Calculated properties

| Compound | Symmetry | Case | Theory | Remark | Result |
|---|---|---|---|---|---|
| non-crystalline InGaZnO₄ formed by cooling at 3 kelvin per picosecond | - | In atom (bonded to 5 O at 2.05 to 2.30 Å), pristine, quenched model 8 | DFT-r2SCAN | such values missed their lab check, which had only other elements; a learned potential made the glass; the sign means little, as η is near 1 | C_Q (e²qQ/h) of ¹¹⁵In 302 MHz; quadrupolar asymmetry 0.99 |
| the reaction BC* → B* + C* on Si-terminated NiSi2(111) | - | - | harmonic transition-state theory on r²SCAN+rVV10//rev-vdW-DF2 | the same calculation in rev-vdW-DF2 missed its lab check on barriers | log10(k1/s⁻¹), forward step, T = 200 °C -13.4; log10(k1/s⁻¹), forward step, T = 300 °C -8.8; log10(k1/s⁻¹), forward step, T = 400 °C -5.6 |
| amorphous HfO2 with 6.7 OH per nm² | - | reaction HfCp(NMe2)3 → Hf(C5H5)(NMe2)2* + NMe2* (HfCp(NMe2)3 = (cyclopentadienyl)tris(dimethylamido)hafnium), 1.19 nm² cell, gas at 10 Pa | transition-state theory on ωB97M-V//r²SCAN+rVV10 | r2SCAN+rVV10 missed its lab check on sticking probabilities; a higher saddle may lie on the way; includes a rearrangement of the surface; no saddle was found; one patch of a glass that a learned potential made; the path is probably at a poor site; the product can fall back, so it assumes a further step that takes 1 s; with estimated vibrations | log10 of the net rate per site in s⁻¹ at 150 °C, ignoring competing reactions -4.2; log10 of the net rate per site in s⁻¹ at 250 °C, ignoring competing reactions -5.9; log10 of the net rate per site in s⁻¹ at 350 °C, ignoring competing reactions -8.2; log10 of the net rate per site in s⁻¹ at 450 °C, ignoring competing reactions -9.9 |
| SiO2 | P3121 | α-quartz structure, in compression along [10-10], other stresses relaxed | DFT-r2SCAN | - | transverse strain ε⊥ orthogonal to [1̄21̄0] and the load under an applied compressive strain of 0.8% 0.1 %; transverse strain ε⊥ orthogonal to [1̄21̄0] and the load under an applied compressive strain of 2% 0.2 %; transverse strain ε⊥ orthogonal to [1̄21̄0] and the load under an applied compressive strain of 4% 0.3 %; transverse strain ε⊥ orthogonal to [1̄21̄0] and the load under an applied compressive strain of 6% 0.5 %; transverse strain ε⊥ orthogonal to [1̄21̄0] and the load under an applied compressive strain of 8% 0.6 %; transverse strain ε⊥ orthogonal to [1̄21̄0] and the load under an applied compressive strain of 10% 0.8 % |
| surface reaction H₂O* + F* → HF* + OH* on the Al-terminated (001) surface of θ-CuAl₂ | - | - | harmonic transition-state theory on optB88-vdW//rev-vdW-DF2 | the same calculation in rev-vdW-DF2 missed its lab check on barriers; a lower minimum than the products' lies just after the saddle | log10 of the site-normalized backward rate constant in s⁻¹ at unit coverages, 300 °C 13.1 |
| fluorine incorporated interstitially at the coincidence phase boundary between (111)-oriented Al₃Sc and (0001)-oriented titanium | - | one solute per 0.87 nm² of interface, lattice-matched at 1:4 surface cells with a 0° twist, mismatch strain of -1.6% and -1.6% taken up by Ti | RPBE | the same calculation in r2SCAN missed its lab check; an idealized interface, with no sites tried inside the Ti; the conductor would break within itself first | ΔW_sep per solute atom (Rice-Wang), solute on the Ti fracture surface, negative for embrittlement -2.31 eV |
| polar orthorhombic (Pca21) HfO2 with Y on 6.25% of the cation sites, compensating vacancies on 1.56% of the O sites and uncompensated vacancies on 3.12% of the O sites | - | stress-free, one quasi-random Hf30Y2O61 cell | DFT (LDA) | not checked against measurements; an electronic state is unsure | bulk modulus K (VRH) 220 GPa; shear modulus (Voigt–Reuss–Hill average) 107 GPa |
| nickel impurity at the CSL Σ3 (112)[11̄0] symmetric tilt boundary in face-centred cubic copper | - | Γ = 1/0.63 atoms/nm² | DFT-r2SCAN | not checked against measurements | energy change on moving the solute from a substitutional site in bulk Cu to its most stable site on either fracture surface -0.01 eV |
| clean W(110) | - | one impact of a neutral 50 eV Ar atom, normally incident, aimed 0.87 Å from a top-layer W atom and 0.84 Å from one 2.1 Å deep, substrate temperature 0 K, depths relative to the highest substrate atom, negative above it | r²SCAN molecular dynamics | one trajectory, not a mean | distance from the projectile to the nearest atom at 24 fs 1.47 angstrom; distance from the projectile to the nearest atom at 30.2 fs 1.80 angstrom; distance from the projectile to the nearest atom at 44.3 fs 2.02 angstrom; distance from the projectile to the nearest atom at 56.2 fs 3.13 angstrom; distance from the projectile to the nearest atom at 62 fs 3.46 angstrom; distance from the projectile to the nearest atom at 73.5 fs 4.33 angstrom |
| gas-phase reaction CH3CH2CH2CH3 → 2 C2H5 | - | - | rev-vdW-DF2//PBE0-D3(BJ) | - | ΔrH(298 K) 355.3 kJ mol⁻¹ |
| otherwise hydrogen-terminated Ge(110) surface | - | band of the Si-Si stretch of SiH3 bonded to Si (mixed with the Ge-Si stretch of SiH2 bonded to Ge and Si; one mode per cell) at the reacting site after the step Si2H6(g) → Si2H5* + H* (at two bonded surface atoms (bare Ge and bare Ge)), A_cell = 1.4 nm² | r²SCAN+rVV10 | the product may have lower forms | mean bond length ⟨r⟩ of the stretching bonds 2.338 angstrom; Cartesian harmonic force constant k coupling the two atoms along their bond 9.5 eV/Å²; band composition (share of the assigned motion) 64 % |
| single gas-phase pair of neutral He and Si atoms | - | Φ = V/VC, with VC the bare-nucleus Coulomb repulsion, lowest electronic state found | scalar-relativistic r²SCAN | not checked against measurements | screening function at an interatomic distance of 0.05 Å 0.724; screening function at an interatomic distance of 0.07 Å 0.651; screening function at an interatomic distance of 0.1 Å 0.560; screening function at an interatomic distance of 0.125 Å 0.495; screening function at an interatomic distance of 0.15 Å 0.438; screening function at an interatomic distance of 0.2 Å 0.350 |